Computed values

Formula, Symmetry, System, Theory, Remark, Result
monoclinic ZrO2, -, "rhodium substitutional on zirconium, total magnetic moment 0 μB for q = -1 and 1 μB for q = -2", DD-r²SCAN + one-dimensional multiphonon theory with HSE06 coupling, "one charge is never the lowest (negative U); such values missed their lab check badly, and real capture can be far faster", "direct nonradiative multiphonon electron capture cross section at T = 300 K, initial charge state -1 1.2e-17 cm²"
"monoclinic Hf0.5Zr0.5O2, space group P21/c, with Al on 6.25% and Ta on 6.25% of cation sites", -, "coherent with the (001) plane of the polar phase at +2% biaxial strain, in its own most stable orientation, one SQS supercell (Hf14Zr14Al2Ta2O64)", r²SCAN+rVV10, -, Al effective coordination number 5.3; mean bond length around Al 1.943 Å; Hf effective coordination number 6.6; mean bond length around Hf 2.123 Å; Zr effective coordination number 6.5; mean bond length around Zr 2.127 Å
additional O atom in a-Ti35Si22N43, -, "averaged over cells, tunneling neglected", PBEsol + harmonic transition-state theory on rescaled r²SCAN geometries and vibrations, "not checked against measurements; mostly host atoms move at a saddle, so the prefactor is poor; a site's energy may be too low, if the glass itself settled; a most stable site has a host atom moved to another place, and a lower one may have been missed; for H in metallic glasses such barriers are mostly above the measured ones; a learned potential made the glass; may be off by several orders of magnitude", diffusion coefficient at 25 °C as log₁₀(D/(m²/s)) -40.7; diffusion coefficient at 100 °C as log₁₀(D/(m²/s)) -33.8; diffusion coefficient at 400 °C as log₁₀(D/(m²/s)) -21.6
TiN, Fm-3m, "free-standing 0.45 nm thick (110) film, 3 atomic layers, 300 K, current along [001]", r²SCAN, not checked against measurements, conductance per unit width in the ballistic limit 4.90 G₀/nm; ballistic conductance per unit cross-sectional area 0.845 ×10¹⁵ S/m²; Sharvin conductance per unit area relative to the bulk value 0.751; (σ/τ)/(σ/τ)_bulk at equal constant τ 0.441
"a 3-atom Pt cluster on Si(100)-(2×1), with one H on each dimer atom", -, "lowest form found, including any reaction with the surface", GGA-PBEsol, "the same calculation in r2SCAN+rVV10 missed its lab check; may include a change of the surface itself; it reacts with the surface, and a lower structure may well be missing", energy released per atom when isolated adatoms aggregate into the cluster (positive if exothermic) 0.78 eV; formation energy per metal atom (reference: bulk metal) 0.43 eV
In–O bond cleavage in In(OH)2(H2O)-OIn(OH)2(H2O) (a cluster model of In2O3) by HF in aqueous solution, -, "pathway with the entering group first bound to the metal, at 1 M etchant with 3 more explicit waters", ωB97M-V/SMD//B3LYP-D4, "this method missed its lab check; the metal has fewer neighbors than in many solids, so may react far more easily than its film; the metal may hold too few waters; ωB97M-V's barriers on metals are below measured ones; forms with a further bridge, which can be much lower, were left out", Gibbs free energy barrier at 25 °C (largest rise from the reactants or any preceding minimum) 58.1 kJ mol⁻¹; lg(k/s⁻¹) per bond from Eyring theory at 25 °C and c(etchant) = 1 mol/L 2.6
ScAl, "Pm-3m, #221", chlorine at an interstitial site, LAK + defect scattering theory, not checked against measurements, residual resistivity per atomic percent in the dilute limit 19.9 μΩ cm per at.%
beta-Si3N4, -, "defect pair of a titanium substitutional on silicon and hydrogen at an interstitial site, charge -2, Cs symmetry, local vibrational mode: the 2nd highest of 7", r²SCAN, -, harm. freq. 1624 cm^-1; harmonic frequency calculated in the 84-atom host supercell with one k-point 1627 cm^-1
the gas-phase reaction InCl2(OH) → InCl(OH) + Cl, -, -, a collision-limit estimate on ωB97M(2)//PBE0-D3(BJ), not checked against measurements, upper bound on log10(k∞/s⁻¹) at 200 °C -23.4; upper bound on log10(k∞/s⁻¹) at 300 °C -16.4; upper bound on log10(k∞/s⁻¹) at 400 °C -11.4
AlBrI* → AlBr* + I* on the Al-terminated Al3Ta(110) surface, -, -, r²SCAN+rVV10//rev-vdW-DF2, this method puts whole depositions too far uphill; the surface itself rearranges, ΔEr (each adsorbed species calculated separately) 0.55 eV
hydrogenated amorphous silicon nitride (SiN:H) with 20% H (modelled as Si44N62H26), -, "one CO molecule, at one cell's lowest site, centred 2.99 Å from the nearest atom of the undisturbed glass, closest contact C to H 2.55 Å, at rest", r²SCAN+rVV10, "the glass is a bond-switching model; for the intact gas, which may also react with the glass", harmonic wavenumber ν̃ of the highest-frequency guest mode in a rigid glass matrix 2180 cm^-1; 2nd highest harmonic eigenfrequency of the guest with the glass immobilised 150 cm^-1; 3rd highest harmonic frequency of the guest (host atoms fixed) 110 cm^-1; harmonic wavenumber ν̃ of the 4th highest guest mode in a rigid glass matrix 60 cm^-1; harmonic wavenumber ν̃ of the 5th highest guest mode in a rigid glass matrix 50 cm^-1; harmonic wavenumber ν̃ of the 6th highest guest mode in a rigid glass matrix 40 cm^-1
gas-phase reaction HF + Si(OH)(OSiH3)3 → H2O + SiF(OSiH3)3, -, second reactant: a molecular model of a lone silanol; surface modeled: silica, CCSD(T)//ωB97X-D3(BJ), not checked against measurements, ΔH‡(298 K) relative to separated reactants on the singlet surface 73.7 kJ mol⁻¹
[In(H2O)6]³⁺(aq) + C7H6N2(aq) ⇌ [In(C7H6N2)(H2O)5]³⁺(aq) + H2O, -, "ligand, in any protonation state: benzimidazole", LC-ωPBE-D3(BJ)/SMD//B3LYP-D4 with no outer waters, the same calculation in ωB97M-V/SMD missed its lab check; the method's mean absolute error on like measurements is 8.8 log units, decadic logarithm of the complexation constant at 25 °C 6.4
CH3-terminated α-cristobalite SiO2(101) (4.9 Si-CH3/nm²), -, "C atom (in CO; bonded to O, and to C and Si of the surface) of reacted CO (turned into C2H3O (with CH3 from the slab, on Si)), adsorbed at a surface density of 0.61 × 10¹⁴ per cm²", r²SCAN ΔSCF on r²SCAN+rVV10 geometries, "not checked against measurements; other products may be lower; less sure, as electrons probably drifted into a level that the hole pulls down", C 1s core-level shift with respect to O-bound C in gaseous CO -4.48 eV; final-state contribution to the C 1s core-level shift relative to C bonded to O in gas-phase CO -3.46 eV
amorphous ternary oxide containing indium and zinc in a mole ratio of 1 to 3, -, "O atom (bonded to 1 In and 3 Zn; to 4 Zn without the defect; 3.60 Å from the defect) at an O vacancy (charge +2; the missing O was bonded to 1 In and 3 Zn; nearest metals In at 2.1 Å, Zn at 2.3 Å, Zn at 2.7 Å, Zn at 3.1 Å and Zn at 3.2 Å)", LAK on r²SCAN geometries, such values missed their lab check; a learned potential made the glass, ¹⁷O C_Q 3.54 MHz
amorphous indium gallium zinc oxide with an atomic ratio of In:Ga:Zn = 1:4:1, -, "Ga atom (bonded to 4 O and 1 H; to 4 O without the defect; 1.66 Å from the defect) at interstitial H (charge -1; as H on metal; nearest metals Ga at 1.6 Å, Ga at 1.7 Å, Ga at 2.9 Å, Ga at 3.1 Å and Ga at 3.2 Å)", r²SCAN, "not checked against measurements; a learned potential made the glass; usually not the lowest form at this charge; without the cell's charged background, about 0.2 eV higher per unit of positive charge; with the core hole its sign may differ", "ΔEB(Ga 1s, initial state) with respect to the pristine-film Ga average -0.01 eV; initial-state chemical shift of the Ga 1s XPS binding energy from the same atom's defect-free value -0.53 eV"